Task: estimate the HSE06 result for V_O near the interface of orthorhombic HfO2 with its (100) face on amorphous Al2O3 (o-HfO2, 0.8 Å from interface 1, 1×Al + 2×Hf coordination) (remark: one site in one model; this method missed its lab check).
Answer: Franck–Condon level for the 0 → -1 charge change, measured up from the VBM of orthorhombic HfO2 6.29 eV, Franck-Condon relaxation energy in charge state -1 after the vertical transition from 0 0.78 eV, Franck–Condon level for the -1 → 0 charge change, measured up from the VBM of orthorhombic HfO2 4.44 eV, Franck-Condon relaxation energy in charge state 0 after the vertical transition from -1 1.06 eV and mass-weighted displacement ΔQ between charge states 0 and -1 3.7 amu^½ Å